Computed values

* AlInN2 in R3m, -1.6% isotropic strain within the (10-10) plane: r2SCAN strain energy E_s 7.315 meV/atom, average in-plane stress (tensile positive) -5.485 GPa
* beta-Ag2CdI4 in I-42m, +2.4% biaxial (100) strain at constant perpendicular cell length: PBEsol strain energy E_s 3.553 meV/atom, average in-plane stress (tensile positive) 0.608 GPa
* CaH6Mg2 in P4/mmm, +0.8% isotropic strain within the (110) plane: r²SCAN+D3(BJ)-ATM strain energy E_s 0.514 meV/atom, average in-plane stress (tensile positive) 0.880 GPa
* CsNaO4Os in I-4, -1% isotropic strain within the (100) plane: PBEsol strain energy E_s 0.442 meV/atom, average in-plane stress (tensile positive) -0.313 GPa
* B2MgS3Se in Cm, +2.25% isotropic strain within the (100) plane: PBEsol strain energy E_s 6.084 meV/atom, average in-plane stress (tensile positive) 2.429 GPa
* Ge2STe in Cm, +1% isotropic strain within the (100) plane: LDA strain energy E_s 1.455 meV/atom, average in-plane stress (tensile positive) 1.066 GPa
* Ga2Li2Se3Te in C2, +2% isotropic strain within the (010) plane: PET-OMat-S (machine-learned potential) strain energy E_s 3.227 meV/atom, average in-plane stress (tensile positive) 0.976 GPa
* AlAs4Ga2In in Amm2, -3% [100] uniaxial strain: r2SCAN strain energy E_s 7.674 meV/atom, uniaxial stress (+ tensile, − compressive) -3.447 GPa
* AuIrS2 in R-3m, -1% [0001] uniaxial strain: PBEsol strain energy E_s 1.499 meV/atom, uniaxial stress (+ tensile, − compressive) -2.526 GPa
* Al2AsIn2P3 in R3m, -1% [0001] uniaxial strain: PBEsol strain energy E_s 0.881 meV/atom, uniaxial stress (+ tensile, − compressive) -1.201 GPa
* CaGeO3 perovskite in Pnma, +0.5% uniaxial strain along [001]: r²SCAN+D3(BJ) strain energy E_s 0.222 meV/atom, uniaxial stress (+ tensile, − compressive) 1.392 GPa
* Ga4TeSeS2 in Cm, +2% biaxial strain in the (100) plane, other dimensions held: LDA strain energy E_s 6.605 meV/atom, average in-plane stress (tensile positive) 2.225 GPa
* BeMgSe3Zn in P3m1, under +3.6% shear between [1-100] and [0001]: PBEsol strain energy E_s 1.440 meV/atom, shearing stress 0.580 GPa
* stannite CdCu2S4Sn in I-42m, +1.2% [100] uniaxial strain: PET-MAD-S 1.6 (machine-learned potential) strain energy E_s 0.325 meV/atom, uniaxial stress (+ tensile, − compressive) 0.421 GPa
* GaAl2N3 in Imm2, +2% biaxial strain in the (001) plane, other dimensions held: PBEsol strain energy E_s 11.07 meV/atom, average in-plane stress (tensile positive) 8.072 GPa
* AlFe2Zr2 in Immm, -3% [100] uniaxial strain: SevenNet-l3i5 (machine-learned potential) strain energy E_s 4.448 meV/atom, uniaxial stress (+ tensile, − compressive) -2.781 GPa
* Al2B2GaP5 in Cm, +4.5% [010] uniaxial strain: vdW-DF3-opt1 strain energy E_s 16.30 meV/atom, uniaxial stress (+ tensile, − compressive) 6.837 GPa
* Al3GaN4 in P3m1, uniaxial [0001] strain of +1.5%, laterally clamped: PBEsol strain energy E_s 2.566 meV/atom, uniaxial stress (+ tensile, − compressive) 5.523 GPa
* trigonal Bi2Br9Cs3, -1.5% isotropic strain within the (0001) plane: r2SCAN strain energy E_s 1.318 meV/atom, average in-plane stress (tensile positive) -0.370 GPa
* B2GaP3 in P3m1, +1.6% biaxial (0001) strain at constant perpendicular cell length: WC strain energy E_s 5.488 meV/atom, average in-plane stress (tensile positive) 4.112 GPa
* Ag2HgS3SeSn in Cm, -1% [010] uniaxial strain: r2SCAN strain energy E_s 0.334 meV/atom, uniaxial stress (+ tensile, − compressive) -0.416 GPa
* As4In5P in I-4m2, -1.2% isotropic strain within the (001) plane: LDA strain energy E_s 1.984 meV/atom, average in-plane stress (tensile positive) -1.000 GPa
* theta-Al2O3, +0.8% [100] uniaxial strain: PET-OMAD-S (machine-learned potential) strain energy E_s 0.355 meV/atom, uniaxial stress (+ tensile, − compressive) 1.477 GPa
* Ga4P3As in P3m1, -0.5% biaxial strain in the (11-20) plane: PET-MAD-S 1.6 (machine-learned potential) strain energy E_s 0.523 meV/atom, average in-plane stress (tensile positive) -0.825 GPa
* AsIn7N2P4 in R3m, uniaxial [11-20] strain of -2.25%, laterally clamped: PBEsol strain energy E_s 4.354 meV/atom, uniaxial stress (+ tensile, − compressive) -2.673 GPa
* Cu2GeHgS2Te2 in C2, +1% isotropic strain within the (010) plane: PET-OMat-S (machine-learned potential) strain energy E_s 0.936 meV/atom, average in-plane stress (tensile positive) 0.591 GPa
* MgZr3 in I4/mmm, -0.75% isotropic strain within the (001) plane: PET-MAD-S 1.6 (machine-learned potential) strain energy E_s 0.395 meV/atom, average in-plane stress (tensile positive) -0.393 GPa
* L12 Al3Ti in Pm-3m, under +4.5% shear between [110] and [001]: PET-MAD-S 1.6 (machine-learned potential) strain energy E_s 7.367 meV/atom, shearing stress 3.359 GPa
* LiNaO4SiSr in I-4, -3% biaxial (001) strain at constant perpendicular cell length: AM05 strain energy E_s 15.66 meV/atom, average in-plane stress (tensile positive) -7.608 GPa
* zinc-blende SiGe in F-43m, +3.6% biaxial strain in the (111) plane: WC strain energy E_s 30.74 meV/atom, average in-plane stress (tensile positive) 5.964 GPa
* Se3W in Im-3, -1% isotropic strain within the (001) plane: PBEsol strain energy E_s 2.845 meV/atom, average in-plane stress (tensile positive) -2.229 GPa
* AuPS2 in Pm, +1% biaxial strain in the (100) plane: PET-MAD-S 1.6+D3(BJ) (machine-learned potential) strain energy E_s 1.274 meV/atom, average in-plane stress (tensile positive) 0.915 GPa